Simulation summary

Task: estimate the PET-OMAD-S (machine-learned potential) result for monoclinic CHf₃N₂ (C2/m, No. 12).
Answer: heat of formation -1.69 eV/atom

Task: estimate the DFT-r2SCAN result for the (110) face of titania(B) (C2/m, No. 12) (10.7 Å film).
Answer: theoretical band-gap energy 3.19 eV
In the lab, TiO2 (TiO2 (B), C2/m) shows a band gap of 3.0 eV (n-type).

Task: estimate the PET-OMat-S (machine-learned potential) result for GaAlPSb (R3m).
Answer: Hill shear modulus 30.99 GPa, polycrystalline Young's modulus (Hill) 78.50 GPa, single-crystal elastic constant C11 97.92 GPa, single-crystal elastic constant C12 33.13 GPa, single-crystal elastic constant C13 31.30 GPa and single-crystal elastic constant C33 118.3 GPa

Q: What does MS2 give for the neutral Hᵢ defect in cubic spinel cadmium indate (28-atom cell)?
A: The theoretical maximum gap around the Fermi energy is 0.870 eV and the theoretical energy of the lowest unoccupied state relative to the highest occupied state is 0.000 eV.

Q: What does DFT-PBE give for a (100)-oriented tetragonal MnNbO₄ surface (I4̄m2, No. 119) (7.9 Å film) (remark: doubtful: the gap is so narrow that the bands may be crossed or inverted)?
A: The theoretical band-gap energy is 0.06 eV.

Task: estimate the SCAN result for cubic gold diantimonide (Pa3̄, No. 205).
Answer: density of states within about 0.4 eV of the Fermi energy 0.422 states/eV per atom

Task: estimate the DFT-PBEsol result for a nanosheet of orthorhombic diindium pentatelluride (Cmc2₁, No. 36) (1 layer).
Answer: electron affinity χ 3.96 eV

Task: estimate the DFT-PBEsol result for a (112̄0)-oriented rhombohedral silver hydrogen fluoride surface (R3̄m, No. 166) (7.4 Å film).
Answer: theoretical minimum direct energy gap 1.857 eV

Q: What does DFT-r2SCAN give for B1 tantalum monocarbide?
A: The cell length a is 4.462 angstrom, the crystal density is 14.42 g/cm3, the ⟨dNN⟩ is 2.231 angstrom and the shortest nearest-neighbor distance is 2.231 angstrom.
Experimentally, TaC (Fm-3m) has a = 4.454 Å (cubic) and a density of 14.33 g/cm³.

Task: estimate the DFT-PBEsol result for a (110)-oriented tetragonal N₅Sc₄Y surface (I4/m, No. 87) (15.3 Å film).
Answer: IP 3.90 eV

Task: estimate the MACE-MPA-0+D3(BJ) (machine-learned potential) result for rhombohedral AlGaIn₂O₈Zn₂ (R3m, No. 160).
Answer: single-crystal elastic constant C44 55.96 GPa and frequency of the highest optical mode at Γ in the computed cell 672.7 1/cm

Task: estimate the DFT-PBE result for a neutral O vacancy (next to 1 Hf and 1 Zr) in Hf3ZrO8 (I-42m) (24-atom cell).
Answer: maximum change in position of a host atom 0.273 angstrom

Q: What does DFT (LDA) give for a nanosheet of 2H-tungsten telluride (1 layer)?
A: The electron affinity χ is 3.73 eV.

Task: estimate the PET-OMat-S (machine-learned potential) result for Co4Pt3Cu5 (Pmm2).
Answer: compression modulus 176 GPa

Q: What does DFT-PBE give for gamma′-AlCu₃?
A: The density of states within about 0.2 eV of the Fermi energy is 0.333 states/eV per atom.

Q: What does HSE06@PBE give for β-gallium(II) sulfide?
A: The theoretical band-gap energy is 2.27 eV.
As measured, it has a band gap of 2.4 eV (approximate).